Computed values

Al2LaO7Sr2 (space group I4/mmm, no. 139) was studied in r²SCAN, where its plasma frequency equals 1.37 eV, its rms band velocity at the Fermi level equals 1.38 ×10⁵ m/s, its ρ0λ product equals 40.3 ×10⁻¹⁶ Ω m², its plasma frequency along the direction where it is lowest equals 0.97 eV, its largest principal plasma frequency equals 1.53 eV and its resistivity × MFP along the best axis equals 31.6 ×10⁻¹⁶ Ω m².
Within r²SCAN, BaMg2Ga2 (space group I4/mmm) is found to have a smallest gallium–gallium separation d_min of 2.56 Å, a first-neighbor distance r(Mg–Ga) of 2.86 Å and a first-neighbor distance r(Ba–Ga) of 3.58 Å.
Within r²SCAN, Hf4BiAs2P (space group P-6m2) is found to have a mean atomic volume of 20.6 Å3/atom.
MnCoRhZn (space group F-43m) was studied in r²SCAN, where its average Bader charge of Mn equals 0.71 e, its average Bader charge of Co equals -0.06 e, its average Bader charge of Rh equals -0.90 e and its average Bader charge of Zn equals 0.25 e.
F6PdRh (space group P21/c, no. 14) was studied in r²SCAN, where its avg. Bader vol. (Pd) equals 12.8 Å3, its avg. Bader vol. (Rh) equals 11.3 Å3 and its avg. Bader vol. (F) equals 12.7 Å3.
Within r2SCAN+U, orthorhombic CrErO3 is found to have a K/G of 1.97, a vl of 6.59 km s⁻¹, a transverse speed of sound of 3.63 km s⁻¹, a Debye sound velocity vD of 4.04 km s⁻¹, a T_Debye of 546 K and a minimum lattice thermal conductivity of 1.6 W/(m·K).
Within r2SCAN+rVV10, CsS2Sm (space group R-3m, no. 166) is found to have an electron effective mass for density of states calculations of 1.2 m_0, an effective density of states for electrons at T = 300 K of 3.3e+19 per cm³, an energy offset of the second conduction band from the first of 2.22 eV, an effective hole mass of 0.98 m_0, a mh* (DOS) of 1.9 m_0 and a VB effective density of states at 300 K of 6.7e+19 per cm³.
Cs3F9NaPb2 (space group P-3m1, no. 164) was studied in r²SCAN, where its formation energy per atom equals -2.71 eV atom⁻¹.
Ba2O6RuTi (space group Fm-3m, no. 225) was studied in HSE, where its theoretical minimum direct energy gap equals 1.44 eV.
C24H24CoN6O4 (space group P-1, no. 2) was studied in r2SCAN+rVV10, where its elastic stiffness C11 equals 37.1 GPa, its elastic stiffness C12 equals 24.4 GPa, its elastic stiffness C13 equals 17.4 GPa, its elastic stiffness C22 equals 49.3 GPa, its elastic stiffness C23 equals 18.5 GPa and its elastic stiffness C33 equals 35.6 GPa.
Within r²SCAN, Al2CoFe4 (space group R-3m, no. 166) is found to have a mean atomic volume of 12.0 Å3/atom.
B6Ni20Sc3 (space group Fm-3m, no. 225) was studied in r²SCAN, where its free-carrier plasma energy without interband screening equals 2.67 eV, its lowest plasmon frequency equals 17.50 eV, its −Re(ε)/Im(ε) at a wavelength of 633 nm equals 0.14, its solar absorptivity of the opaque material equals 41 %, its luminous transmittance T_lum for a 10 nm thin film equals 24 % and its average interband ε₂ between 800 and 2500 nm equals 49.